1. magnesium hafnate (MgHfO₃) in R3c: r2SCAN E_f -3.54 eV/atom
2. W₃Ta₃B₂P₂ in Amm2: TPSS (remark: doubtful: it includes the strain energy of another functional's geometry) E_f -0.41 eV/atom
3. tetragonal strontium stannate in I4/mcm: PBE E_f -2.21 eV/atom
4. HgPSe3 in C2/c: PET-MAD-S 1.6 (machine-learned potential) (remark: doubtful: it includes the strain energy of another functional's geometry) E_f -0.19 eV/atom
5. Ni₂Cu₃ in R3̄m: PBE E_f 0.01 eV/atom
6. Y₂TaNbO₈ in C2: PBEsol E_f -3.29 eV/atom
7. wurtzite CdS in P63mc: PBE+D4 (remark: doubtful: it includes the strain energy of another functional's geometry) E_f -0.69 eV/atom; vs measured: formation enthalpy -162 kJ/mol (α (hexagonal), 298 K)
8. Ba₃SrCo₄O₁₂ in Pm: LDA (remark: doubtful: it includes the strain energy of another functional's geometry) E_f -2.23 eV/atom